r²SCAN with semicore states predicts that a Zn atom (bonded to 3 O at 1.89 to 1.93 Å) in amorphous Ga-Zn oxide (Ga:Zn = 1:5) (defect-free, quenched sample 5) (remark: such values missed their lab check; a learned potential made the glass) has a quadrupole coupling C_Q of ⁶⁷Zn of 54.2 MHz.
LAK on r²SCAN geometries predicts that a Zn atom (bonded to 4 O; 3.67 Å from the defect) at an O vacancy (charge +2; the missing O was bonded to 4 Zn; nearest metals Zn at 1.9 Å, Zn at 2.2 Å, Zn at 2.5 Å, Zn at 2.5 Å and Zn at 3.3 Å) in amorphous InZnO_x (In/Zn = 1/5) (remark: such values missed their lab check; a learned potential made the glass; the sign means little, as η is near 1) has a quadrupole coupling C_Q of ⁶⁷Zn of 17.8 MHz.